Compound & Space group & System & Functional & Remark & Result \\
\hline
α-quartz silica & P3$_{2}$21, no. 154 & C$_{\mathrm{Si}}$-Al$_{\mathrm{Si}}$ associate, charge 0, C1 symmetry, local vibrational mode: the highest of 2, mainly a stretch of O-C & PBEsol at r²SCAN's lattice & its lab check passed, but had no case like this & harmonic frequency ω 1611 cm⁻¹ \\
beta-silicon nitride & - & Mg$_{\mathrm{Si}}$-C$_{\mathrm{Si}}$ associate, charge -1, C1 symmetry, local vibrational mode: the 3rd highest of 3 found about its light atoms, mostly of atoms other than the defect's C, in a phonon gap & HSE06 at r²SCAN's lattice & its lab check passed, but had no case like this; further local modes may be missing; may lie within the host's longitudinal optical band & harmonic frequency ω 782 cm⁻¹ \\
Ge(100)-(2×1), with one OH and one H on each dimer, and every OH on the same side of the row & - & band of the Ge-O stretch of OH bonded to Ge (2 modes per cell) at the reacting site before the step O-H* + HfCl4 → O-HfCl3* + HCl, 1.3 nm² cell & PBEsol & - & intensity-weighted ⟨ν̃_harm⟩ 632 cm⁻¹ \\
hydroxylated α-Al2O3(0001), with 15.3 bridging OH per nm² & - & band of the O-H stretch of OH bonded to two Al (the higher in wavenumber of 2 such; 2 modes per cell) at the reacting site before the step O-H* + Hf(MeCp)2Me(OMe) → O-Hf(MeCp)2(OMe)* + CH4, 1.4 nm² cell & rev-vdW-DF2 & such values missed their lab check in r2SCAN+rVV10 & intensity-weighted ⟨ν̃_harm⟩ 3732 cm⁻¹ \\